Calculated properties

According to r²SCAN ΔSCF on r²SCAN+rVV10 geometries, a surface Mo atom (bonded to 10 Mo, and to 2 Cl of the adsorbate; 0.1 Å above the adsorbate-free surface's top heavy atom) beside reacted WCl6 (split into Cl2W (on Mo) and 4 × Cl (on Mo)) on clean Mo(110) (adsorbed at an areal density of 0.89/nm²) (remark: its lab check passed, but had no case like this; other products may be lower) has a Mo 3d5/2 core-level binding energy relative to EF (calibrated against one experimental peak) of 227.85 eV, a Mo 3d5/2 core-level shift with respect to the substrate line of -0.04 eV, a Mo 3d5/2 BE shift from the substrate line (initial-state part only) of 0.15 eV and a screening component of the substrate-referenced molybdenum 3d5/2 binding-energy shift of -0.19 eV.